Calculated properties

Al2CaPdSi (Fmm2, #42); LAK; average volume per atom: 18.7 Å³/atom
Co7Ni2Pd (P3m1, #156); AM05; DOS near E_F (about ±0.4 eV): 1.017 states/eV per atom; near-E_F spin polarization: -60.55 %; largest atomic spin magnetic moment: 1.708 Bohr magnetons
In2GaAlN4 (Amm2), neutral N vacancy (next to 2 Ga and 2 In), 32-atom cell, from the pure elements; r2SCAN; defect formation enthalpy ΔH_f: 2.50 eV
BrCs2I3 (Cm, #8); CAM-B3LYP (remark: doubtful: the step to a band edge, which was taken from another method's bands, may not hold here); theoretical band-gap energy: 5.42 eV
Cu3Ir (P63/mmc, #194), neutral interstitial carbon atom (C_i), Cu-rich case, periodic cell with 24 atoms; r2SCAN; defect formation enthalpy ΔH_f: 0.63 eV
Mo7W5 (P2/m, #10), neutral tungsten vacancy (V_W) (site 3 of 4), supercell of 24 atoms; r2SCAN; average outward relaxation of the first-neighbor shell around the defect: -0.017 Å; maximum host-atom displacement: 0.029 Å
BiLaPt (P63mc, #186), neutral lanthanum vacancy (V_La), supercell of 54 atoms; PBEsol; DOS near E_F (about ±0.4 eV): 0.289 states/eV per atom
BaMgAg (P4/nmm), (100) surface, 7.0 Å film; r2SCAN; mean NN distance: 3.042 Å; slab thickness between the outermost nuclei: 4.752 Å; minimum interatomic distance: 2.787 Å
La2Mg3Pd2 (C2/m, #12), (100) face, slab thickness = 9.6 Å; r²SCAN+SOC (remark: doubtful: it includes the strain energy of another functional's geometry); surface formation energy: 1.03 J/m²
Al2PtRu (P4/mmm, #123), substitutional palladium on the platinum site (Pd_Pt), site fraction 1/8; MACE-MPA-0 (machine-learned potential); substitutional energy: 0.29 eV
Ca2Co3O8 (C2/m, #12), substitutional chlorine on the oxygen site (Cl_O) (site 1 of 3), site fraction 1/16; r2SCAN; substitutional energy: 1.66 eV
N2Rb2Te (C2/c, #15), substitutional carbon on the nitrogen site (C_N), site fraction 1/12; HSE06 (remark: doubtful: a hybrid seldom loses a moment, so this one has probably kept a false state from its start); theoretical largest E_g near the Fermi energy: 2.747 eV; theoretical gap between the highest occupied and lowest unoccupied levels: 0.000 eV; net spin magnetic moment per cell: 0.000 Bohr magnetons; largest atomic spin magnetic moment: 0.001 Bohr magnetons
AsHfP (P4/nmm, #129); PBEsol; DOS near E_F (about ±0.2 eV): 0.351 states/eV per atom; Voigt–Reuss–Hill shear modulus: 60.06 GPa; isotropic Young's modulus in the Voigt–Reuss–Hill (VRH) scheme: 156.5 GPa; elastic constant C11: 205.4 GPa; elastic constant C12: 98.57 GPa; elastic constant C13: 78.83 GPa
KO8S2V (C2/m, #12), neutral oxygen vacancy (Vac_O) (site 3 of 3), supercell of 36 atoms; r²SCAN+D3(BJ); net spin magnetic moment per cell: 6 Bohr magnetons; largest atomic spin magnetic moment: 1.645 Bohr magnetons
GeInTe3 (P-31m, #162); PBEsol+D3; theoretical largest E_g near the Fermi energy: 0.358 eV; theoretical gap between the highest occupied and lowest unoccupied levels: 0.358 eV
CoGaSn (F-43m, #216); LDA; DOS near E_F (about ±0.4 eV): 0.665 states/eV per atom
AsGaSZn (R3m, #160), (11-20) face, slab thickness = 13.7 Å; PBEsol; ionisation energy: 5.29 eV
Sr3VN3 (Cmcm), neutral Sr vacancy (site 2 of 2), 28-atom cell, from the pure elements; MACE-MPA-0 (machine-learned potential); defect formation enthalpy ΔH_f: 1.76 eV
LiSSeTl (I212121, #24), neutral antisite sulfur on the selenium sublattice (S_Se), 32-atom supercell, referenced to the pure elements; r²SCAN+SOC (remark: doubtful: it includes the strain energy of another functional's geometry); defect formation enthalpy ΔH_f: -0.06 eV
Ag3PS2Te2 (Pc, #7); LDA (remark: doubtful: it includes the strain energy of another functional's geometry); ΔE_f: -0.03 eV per atom
Mg4Zn3 (P63/m, #176); r²SCAN+D3(BJ)-ATM; DOS near E_F (about ±0.4 eV): 0.280 states/eV per atom
Al2BaS4 (Cccm, #66); PBEsol; average volume per atom: 25.0 Å³/atom
AsCsMn (P4/nmm, #129); PBEsol (remark: doubtful: the cell's symmetry or starting geometry may have kept it from a lower structure); lattice constant a: 4.091 Å; lattice parameter c: 12.44 Å
FeCo2F6 (P-31m), Al substituting for Co, 1 in 6; PBEsol; DOS near E_F (about ±0.4 eV): 0.706 states/eV per atom; near-E_F spin polarization: -12.82 %; net spin magnetic moment per cell: 1.053 Bohr magnetons; largest atomic spin magnetic moment: 3.477 Bohr magnetons
AgF2Na (C2/m, #12), (100) face, slab thickness = 10.9 Å; HSE06; theoretical direct gap E_g,dir: 3.989 eV
AlB2N2P (I-4m2), (100) surface, 7.4 Å film; LDA; CBM depth below vacuum: 4.64 eV
AsNi5Zr (P4/mmm, #123), substitutional tin on the arsenic site (Sn_As), site fraction 1/4; r²SCAN+SOC; substitutional energy: 1.24 eV
monazite-type O4SeSr, (001) face, slab thickness = 6.9 Å; PBEsol+D3(BJ) (remark: doubtful: it includes the strain energy of another functional's geometry); surface formation energy: 0.55 J/m²
Hg2Se7Zn5 (Imm2, #44); r²SCAN+D3(BJ); theoretical largest E_g near the Fermi energy: 0.885 eV; theoretical gap between the highest occupied and lowest unoccupied levels: 0.885 eV
CdHg3Te4 (I-42m, #121); r2SCAN; elastic constant C44: 19.78 GPa; isotropic Poisson ratio (VRH): 0.347; speed of sound (longitudinal, polycrystalline): 2.854 km s⁻¹; transverse wave speed c_T in a polycrystalline solid: 1.381 km s⁻¹; elastic Debye temperature θ_D: 140.6 K
Cl12Sc7 (R-3, #148), substitutional indium on the scandium site (In_Sc) (6-fold site), site fraction 1/14; BLYP (remark: doubtful: it includes the strain energy of another functional's geometry); substitutional energy: 1.33 eV
HfN4Zr3 (P4/mmm, #123), (110) face, slab thickness = 9.1 Å; PBEsol; work function Φ: 2.20 eV